First-principles data

compound & space group & method & remark & K$_0$ [GPa] \\
\hline
Ag4SeTe & Pc & PET-MAD-S 1.6 (machine-learned potential) & doubtful & 60 \\
Al4GaAsSb4 & Cm & PET-OMAD-S (machine-learned potential) & - & 53 \\
InN$_6$Y$_5$ & No. 12 & PET-OMAD-S+D3(BJ) (machine-learned potential) & - & 170 \\
Sc5InN6 & C2/m & PET-OMat-S (machine-learned potential) & - & 185 \\
Th8CdCu3 & P422 & DFT-PBEsol & - & 80 \\
Al$_5$BN$_6$ & No. 189 & rVV10 & - & 94 \\
Ge$_2$Ni$_3$PtSi$_2$ & No. 38 & PET-OMat-S (machine-learned potential) & - & 151 \\
Al2NP & R3m & MACE-MPA-0 (machine-learned potential) & - & 113 \\